First-principles data

crystal & space group & case & theory & remark & result \\
\hline
diamond cubic silicon & - & N substitutional (NSi) & r²SCAN & this charge state isn't settled; may be far off, from a poor partition & Bader charge on N for defect charge state q = +1 -2.08 e \\
calcium fluoride & Fm-3m & N on the F site (NF) & r²SCAN & - & Bader charge on N for defect charge state q = +3 0.58 e; Bader charge on N for defect charge state q = +2 0.05 e; Bader charge on N for defect charge state q = +1 -0.33 e; Bader charge on N for defect charge state q = 0 -0.79 e; Bader charge on N for defect charge state q = -1 -1.39 e; Bader charge on N for defect charge state q = -2 -1.91 e \\
H-covered diamond(001)-2×1 & - & neutral N atom on C's site, 1.01 nm² cell & r2SCAN+rVV10 & a carrier lies partly on the slab's underside; includes a rearrangement of the surface & Bader charge of the N atom (in the second atomic layer) -0.99 e; Bader charge of the N atom (in the third atomic layer (between the dimer rows)) -0.95 e; Bader charge of the N atom (in the third atomic layer (under a dimer row)) -1.06 e; Bader charge of the N atom (in the fourth atomic layer (between the dimer rows)) -0.97 e \\
N adatom on a freestanding 2H-WS2 monolayer & - & - & HSE06 & the same atoms are lower as another defect; such sites, shapes and spins missed their lab check & net Bader charge of N in the 0 charge state -1.03 e; total spin magnetization for charge state -1 0.0 μ_B; d(N–S) to the nearest neighbour at q = -1 1.48 angstrom; z(N) − z(outer atomic plane), charge state q = -1 1.49 angstrom; net Bader charge of N in the -1 charge state -1.39 e \\
HfZrO4 & Cmmm & interstitial N & r²SCAN & - & Bader charge on N for defect charge state q = +3 0.49 e; Bader charge on N for defect charge state q = +2 0.18 e; Bader charge on N for defect charge state q = +1 -0.18 e; Bader charge on N for defect charge state q = 0 -0.52 e; Bader charge on N for defect charge state q = -1 -0.93 e; Bader charge on N for defect charge state q = -3 -1.63 e \\
anatase TiO2 & I41/amd & N on O's site & r²SCAN & - & Bader charge on N for defect charge state q = +5 0.45 e; Bader charge on N for defect charge state q = +4 0.14 e; Bader charge on N for defect charge state q = -1 -1.36 e \\
zincblende indium arsenide & - & N interstitial (N_{i}) & r2SCAN+rVV10 & - & Bader charge on N for defect charge state q = +1 -1.24 e; Bader charge on N for defect charge state q = 0 -1.45 e \\
zincblende aluminum arsenide & - & N interstitial (N_{i}) & r²SCAN & - & Bader charge on N for defect charge state q = +1 -1.98 e; Bader charge on N for defect charge state q = 0 -2.01 e; Bader charge on N for defect charge state q = -1 -1.98 e; Bader charge on N for defect charge state q = -3 -2.45 e \\
interstitial N in a stack of monoclinic HfO2(010) between TiN(001) electrodes with 7.5 more O per nm² & - & in the electrode's outer plane at interface 1, 9.4×10¹³ per cm² & HSE06 & one site in one model & nitrogen Bader charge -1.01 e \\
baddeleyite (zirconia) & - & N on the O site (NO), on the 4e site with 3 Zr + 1 O neighbours at a mean 2.21 Å & r²SCAN & - & Bader charge on N for defect charge state q = +5 0.38 e; Bader charge on N for defect charge state q = +4 0.06 e; Bader charge on N for defect charge state q = +2 -0.54 e; Bader charge on N for defect charge state q = 0 -1.23 e; Bader charge on N for defect charge state q = -1 -1.61 e \\
zincblende cadmium sulfide & - & N on the S site (NS) & r²SCAN & this charge state isn't settled & Bader charge on N for defect charge state q = +3 -1.19 e; Bader charge on N for defect charge state q = +2 -1.10 e; Bader charge on N for defect charge state q = 0 -1.14 e; Bader charge on N for defect charge state q = -1 -1.36 e \\
alpha-arsenic triselenide & - & N on the Se site (NSe), on the 4e site with 2 As neighbours at a mean 2.41 Å & r2SCAN+rVV10 & - & Bader charge on N for defect charge state q = +1 -1.40 e; Bader charge on N for defect charge state q = -1 -1.37 e \\
cubic gallium arsenide & - & N on the As site (NAs) & r²SCAN & - & Bader charge on N for defect charge state q = 0 -1.48 e \\
cubic yttrium oxide & - & N interstitial (N_{i}) & r²SCAN & - & Bader charge on N for defect charge state q = +3 0.41 e; Bader charge on N for defect charge state q = +2 0.08 e; Bader charge on N for defect charge state q = 0 -0.73 e; Bader charge on N for defect charge state q = -1 -1.14 e \\
1T-hafnium disulfide & - & N on the S site (NS) & r2SCAN+rVV10 & - & Bader charge on N for defect charge state q = -1 -1.63 e \\
C & Fd-3m & N on C's site & r²SCAN & - & Bader charge on N for defect charge state q = +1 -0.89 e; Bader charge on N for defect charge state q = 0 -1.00 e; Bader charge on N for defect charge state q = -1 -1.10 e \\
β-Ga2O3 & C2/m & N on O's site, on the 4i site with 3 Ga neighbours at a mean 1.87 Å & r²SCAN & - & Bader charge on N for defect charge state q = +1 -0.91 e; Bader charge on N for defect charge state q = 0 -1.18 e; Bader charge on N for defect charge state q = -1 -1.66 e \\
indium antimonide-I & - & N interstitial (N_{i}) & r2SCAN+rVV10 & - & Bader charge on N for defect charge state q = +1 -1.40 e; Bader charge on N for defect charge state q = 0 -1.41 e \\
hydrogen-covered 4H-SiC(11-20) & - & neutral N atom on C's site, 1.07 nm² cell & r2SCAN+rVV10 & - & Bader charge of the N atom (in the top atomic layer) -2.03 e; Bader charge of the N atom (in the third atomic layer) -2.39 e; Bader charge of the N atom (in the fourth atomic layer) -2.39 e; Bader charge of the N atom (in the fifth atomic layer) -2.39 e; Bader charge of the N atom (in the top atomic layer, without that site's H) -2.39 e \\
cadmoselite (cadmium selenide) & - & N interstitial (N_{i}) & r2SCAN+rVV10 & - & Bader charge on N for defect charge state q = +1 -0.95 e; Bader charge on N for defect charge state q = 0 -1.00 e; Bader charge on N for defect charge state q = -1 -1.23 e \\